Formula & Symmetry & Case & Method & Result \\
\hline
Mg-Y-Cu compound Mg$_{3}$Y$_{2}$Cu & P6$_{3}$/mmc & (10$\bar{1}$0) slab, 10.2 Å thick film & DFT-PBEsol & work function 3.4 eV \\
K₂MnH₆ & Fm3̄m & aluminum substituting for manganese (Al_{Mn}), 1 out of 4 & DFT-r2SCAN & net spin moment of the cell 10 μB; largest spin moment on one atom 2.567 μB \\